{"formula": "CaCuSb", "sg": "No. 194", "xc": "LDA", "electronic density of states near the Fermi level (within about 0.4 eV) [states/eV per atom]": 0.166}
{"formula": "Be12Nb", "sg": "No. 139", "xc": "r²SCAN", "electronic density of states near the Fermi level (within about 0.4 eV) [states/eV per atom]": 0.184}
{"formula": "CaCuO2", "sg": "P4/mmm", "xc": "LDA", "electronic density of states near the Fermi level (within about 0.4 eV) [states/eV per atom]": 0.185}
{"formula": "W3VS5Se3", "sg": "Pm", "xc": "GFN1-xTB (tight binding)", "remark": "doubtful: it relaxed to a cell whose proportions differ from the given one's by over 8%", "electronic density of states near the Fermi level (within about 0.4 eV) [states/eV per atom]": 0.437}